Calculated properties

[r²SCAN] wurtzite GaN (space group P63mc), P on N's site next to interstitial N, charge +1, C1 symmetry, local vibrational mode: the 4th highest of 6 found about its light atoms, mostly of atoms other than the defect's P and N, in a phonon gap: mode kinetic energy fraction on N at 1.78 Å from the defect's P = 0.56, mode kinetic energy fraction on N at 1.74 Å from the defect's P = 0.17, kinetic energy distribution (KED) fraction for one gallium atom 2.53 Å from the defect's phosphorus = 0.02
[r2SCAN+rVV10] Bi/Au(100), single adatom at a close-packed step (remark: this method missed its lab check on metal adatoms): adatom binding energy at the foot of the step, relative to the free atom (negative if bound) = -3.505 eV
[DD-RSH-CAM] magnesium aluminum oxide spinel (space group Fd-3m), Nb atom occupying an Al lattice site (Nb_Al): zero-phonon line for electron capture in charge state +2 = 4.76 eV, relaxation energy for electron capture in charge state +2 = 1.33 eV, mean phonon energy Eph for capture of an electron by the +2 charge state = 92 meV, lower bound to the Huang-Rhys S factor for electron capture at a centre in charge state +2 = 14.6, classical NMP barrier (e⁻ capture, initial charge state +2) = 2.21 eV, free-to-bound emission peak (radiative electron capture, initial q = +2) = 3.43 eV
[r²SCAN] TiAlN2 (space group I41/amd), C hopping between interstitial positions, equilibrium configuration C replacing N (host N ejected), highest transition state for diffusion in 3D, C with 2 N, 1 Al and 1 Ti nearest neighbours: energy ħω of the lower of the two C modes transverse to the diffusion path (frozen lattice) = 61 meV, vibrational quantum of C for the higher of two modes orthogonal to the reaction coordinate (rigid host) = 141 meV
[r2SCAN on HSE06 geometries] wurtzite AlN (space group P63mc), Li on Al's site next to Sc on Al's site, charge -1, spin 1/2, about Cs symmetry, nucleus: Li with 4 N at 1.95 to 2.29 Å, part of the defect, 2.29 Å from the atom with the most spin: a_iso(⁷Li) = -5.29 MHz, dipolar HFCC A_dip of ⁷Li (A∥ = A_iso + 2A_dip) = 2.19 MHz, CQ(⁷Li) = -0.37 MHz, Voronoi spin population of the atom = 0.016 electrons
[r2SCAN+rVV10] clean GaAs(001)-β2(2×4), reaction InCl(g) → InCl* (adsorption of a growth species), 2.55 nm² surface cell (remark: not checked against measurements): adsorption energy E_ads (negative if bound) = -1.68 eV
[r2SCAN+rVV10] α-cristobalite SiO2(101) with 4.9 single silanols per nm², reaction O-Co(C5H5)* + NH3 → O-Co(NH2)* + CpH (co-reactant's ligand exchange; following O-H* + CoCp2 → O-Co(C5H5)* + CpH; the grafted Co is bonded to one O and one OH of the surface), 1.63 nm² cell (remark: this method missed its lab check on barriers; a spin crossing wasn't calculated; the reference surface isn't in its lowest form): energy barrier measured from the adsorbed state = 1.67 eV, barrier for the back reaction of the adsorbed products = 0.35 eV, effective energy barrier including the desorption step (largest climb from any state to any later state) = 2.56 eV
[optB88-vdW//rev-vdW-DF2] SiH2I adsorbed on a silicon-terminated TaSi2(10-12) slab precovered with 9.2 chlorine atoms per nm², surface cell area 1.53 nm² (remark: the same calculation in rev-vdW-DF2 missed its lab check on clean surfaces; the surface itself rearranges; the layer rearranges into a higher form than its reference, and a lower one may exist; the layer has a lower arrangement that the search missed; may include a further rebuilding of the surface; the layer is metastable): formation energy referenced to gas-phase SiH4, HI and H2 = -0.54 eV, change in adsorbate binding energy from the clean surface (positive = weakened, negative = strengthened) = 1.20 eV
[rev-vdW-DF2] clean germanium (100) surface with p(2×2) dimer buckling, band of the C-H stretch of CH3 bonded to N (the lower in wavenumber of 2 such; one mode per cell) at the reacting site after the step Hf(NEtMe)4 → Hf(NEtMe)3* + NEtMe*, cell area 1.3 nm² (remark: the product may have lower forms): harmonic vibrational frequency = 2812 cm^-1
[rev-vdW-DF2] saddle-point configuration for an inward O hop at the (Ni,Si)-terminated NiSi(010) surface, axes b < a < c, the most weakly bound atom of an adsorbed layer of 10.4 O atoms/nm² (6 per cell), with the others left on the surface, between its most stable site on the surface and that up to 2.15 Å deep (remark: a whole plane shifted sideways, so it may depend on the slab's size): O vibrational frequency (lower of two transverse modes, frozen lattice) = 316 cm^-1, higher frequency of the two O modes orthogonal to the reaction coordinate in a rigid host = 679 cm^-1
[LC-ωPBE-D3(BJ)/SMD//B3LYP-D4 with no outer waters] the aqueous equilibrium [TiO(OH)4]²⁻ + C4H6O5 ⇌ [Ti(C4H3O5)(OH)3]²⁻ + 2 H2O, ligand, in any protonation state: L-malate (remark: not checked against measurements, and ωB97M-V/SMD's mean absolute error on binding constants is 9.3 log units): common logarithm of the reaction equilibrium constant at 25 °C = 25.6
[r2SCAN on HSE06 geometries] MgO (magnesia), F–Ti defect pair (F_O–Ti_Mg), charge +1, spin 1, about C4v symmetry, nucleus: Ti with 5 O at 2.13 to 2.16 Å and 1 F at 2.24 Å, part of the defect and with the most spin (remark: not checked against measurements): quadrupole coupling constant eQV_zz/h for titanium-47 = -11.9 MHz